Calculated properties

Q: What does B3LYP-D4/C-PCM give for the intermediate in the aqueous cleavage of the Al-N bond of Al(OH)2(H2O)-NHAl(OH)2(H2O) (a cluster model of AlN) by F⁻ (3 further explicit waters, etchant at 1 mol/L, a path on which the metal first binds the new group; at this point: with the bond whole and a new group other than water on the metal)?
A: The Al-N distance (bond to the leaving group) is 1.905 Å, the Al-F distance (new bond) is 1.712 Å and the angle between the new bond and the bond to the leaving group is 107 degrees.

Task: estimate the B3LYP-D4/C-PCM result for the second transition state in the aqueous cleavage of the Al-N bond of [Al(OH)3-NH2]⁻ (a cluster model of AlN in an alkali) by HF2⁻ (3 further explicit waters, etchant at 1 mol/L, a path on which the metal first binds the new group; at this point: Al-N breaks) (remark: continuum solvation is poor at so high a charge).
Answer: Al-N distance (bond to the leaving group) 3.004 Å and magnitude of the imaginary frequency 110 cm-1

Task: estimate the ωB97X-D3(BJ) result for the protolysis reaction AlCl3(g) + (CH3)2NNH2(g) → Al(CH3N(CH3)NH)Cl2(g) + HCl(g).
Answer: Al-N distance (new bond in the first product) 1.79 Å, Al-N Mayer bond order (new bond in the first product) 1.52, Hirshfeld charge on the Al in the first product 0.48 e, H-Cl distance (new bond in the second product) 1.28 Å and H-Cl Mayer bond order (new bond in the second product) 0.99

Q: What does B3LYP-D4/C-PCM give for the second transition state in the aqueous cleavage of the Al-N bond of Al(OH)2(H2O)-NHAl(OH)2(H2O) (a cluster model of AlN) by HF2⁻ with NH4⁺ (3 further explicit waters, etchant at 1 mol/L, its parts already together, a path on which the metal first binds the new group; at this point: Al-F forms)?
A: The Al-N distance (bond to the leaving group) is 1.968 Å, the magnitude of the imaginary frequency is 112 cm-1, the Al-F distance (forming bond) is 2.696 Å and the angle between the forming bond and the bond to the leaving group is 78 degrees.

Q: What does ωB97X-D3(BJ) give for the transition state of the gas-phase ligand exchange Si(CH3)3(N(CH3)2) + Al(CH3)3 → Si(CH3)4 + Al(N(CH3)2)(CH3)2 (on the S = 0 spin surface)?
A: The Al-N distance (forming bond) is 1.91 Å and the Al-N Mayer bond order (forming bond) is 0.64.

Task: estimate the ωB97X-D3(BJ) result for the reactant complex of the gas-phase ligand exchange Si(CH3)3(N(CH3)2) + Al(CH3)3 → Si(CH3)4 + Al(N(CH3)2)(CH3)2 (in the singlet electronic state).
Answer: Al-N distance (bond that the reaction forms) 2.08 Å and Al-N Mayer bond order (bond that the reaction forms) 0.42

Q: What does PBE0-D3(BJ) give for gaseous Al(N(CH3)2)2Cp?
A: The Al-N distance (centre to ligand) is 1.798 Å, the shortest Al-C distance (centre to ligand) is 2.183 Å, the longest Al-C distance (centre to ligand) is 2.40 Å, the intrinsic atomic orbital charge on the central Al is 1.22 e and the Bader charge on the central Al is 2.44 e.

Q: What does ωB97X-D3(BJ) give for gaseous Al(NEt2)3 (name: tris(diethylamido)aluminium)?
A: The Al-N distance (center to ligand) is 1.784 Å, the smallest N-Al-N angle is 116 degrees and the largest N-Al-N angle is 126 degrees.

Task: estimate the ωB97X-D3(BJ) result for the reactant complex of the gas-phase ligand exchange SiH3N(CH3)2 + AlI3 → SiH3I + Al(N(CH3)2)I2 (in the singlet electronic state).
Answer: Al-N distance (bond that the reaction forms) 1.99 Å and Al-N Mayer bond order (bond that the reaction forms) 0.63

Q: What does ωB97X-D3(BJ) give for the transition state of the gas-phase ligand exchange Si(CH3)3(N(CH3)2) + AlCl3 → SiCl(CH3)3 + Al(N(CH3)2)Cl2 (on the S = 0 spin surface)?
A: The Al-N distance (forming bond) is 1.85 Å and the Al-N Mayer bond order (forming bond) is 0.85.

Q: What does ωB97X-D3(BJ) give for gaseous Al(NEtMe)2⁻ (singlet, anion of: bis(ethylmethylamido)aluminium)?
A: The Al-N distance (center to ligand) is 1.889 Å and the N-Al-N angle is 101 degrees.

Task: estimate the PBE0-D3(BJ) result for gaseous Al(NMe2).
Answer: Al-N distance (centre to ligand) 1.804 Å, intrinsic atomic orbital charge on the central Al 0.40 e and Bader charge on the central Al 0.82 e

Task: estimate the ωB97X-D3(BJ) result for the reactant complex of the gas-phase ligand exchange Nb(N(CH3)2)5 + AlH3 → NbH(N(CH3)2)4 + AlH2(N(CH3)2) (in the singlet electronic state).
Answer: Al-N distance (bond that the reaction forms) 1.98 Å and Al-N Mayer bond order (bond that the reaction forms) 0.58

Task: estimate the ωB97X-D3(BJ) result for an intermediate of the gas-phase ligand exchange Cu(Me-amd) + AlH3 → CuH + AlH2(Me-amd) (singlet, with both the old and the new bonds; Me-amd: N,N'-dimethylacetamidinate).
Answer: Al-N distance (bond that the reaction forms) 1.94 Å and Al-N Mayer bond order (bond that the reaction forms) 0.68

Task: estimate the ωB97X-D3(BJ) result for the product complex of the gas-phase silylation Al(N(CH3)2)3 + SiH4 → Al(N(CH3)2)2(SiH3) + HN(CH3)2 (in the singlet electronic state).
Answer: Al-N distance (bond that the reaction breaks) 2.06 Å, Al-N Mayer bond order (bond that the reaction breaks) 0.53, H-Si distance (bond that the reaction breaks) 3.39 Å, H-Si Mayer bond order (bond that the reaction breaks) 0.00, Al-Si distance (bond that the reaction forms) 2.46 Å and Al-Si Mayer bond order (bond that the reaction forms) 0.95

Task: estimate the ωB97X-D3(BJ) result for an intermediate of the gas-phase ligand exchange Cu(iPr-amd) + AlH3 → CuH + AlH2(iPr-amd) (singlet, with both the old and the new bonds; iPr-amd: N,N'-diisopropylacetamidinate).
Answer: Al-N distance (bond that the reaction forms) 1.96 Å and Al-N Mayer bond order (bond that the reaction forms) 0.68

Task: estimate the B3LYP-D4/C-PCM result for the intermediate of the Al(OH)2(H2O)-NHAl(OH)2(H2O) + NH3 reaction (AlN cluster model, Al–N cleavage, in water) (3 further explicit waters, etchant at 1 mol/L, a path on which the metal first binds the new group; at this point: with the bond whole and a new group other than water on the metal).
Answer: Al-N distance (bond to the leaving group) 1.946 Å

Task: estimate the ωB97X-D3(BJ) result for the product complex of the gas-phase ligand exchange Cu(iPr-amd) + AlH3 → CuH + AlH2(iPr-amd) (singlet; iPr-amd: N,N'-diisopropylacetamidinate).
Answer: Al-N distance (bond that the reaction forms) 1.90 Å and Al-N Mayer bond order (bond that the reaction forms) 1.42